| formula | space group | system | method | average volume per atom [Å³/atom] |
|---|---|---|---|---|
| Ag6ZnSi | Pmm2 | +1.5% biaxial strain in the (001) plane | r2SCAN meta-GGA | 16.8 |
| Cs₂CuAlCl₆ | P-3m1, #164 | - | GGA-PBEsol | 26.1 |
| GeBi₂In₂Te₇ | P-3m1, #164 | - | DFT-LDA | 30.4 |
| HfMoCO | P3m1, #156 | - | DFT-LDA | 10.9 |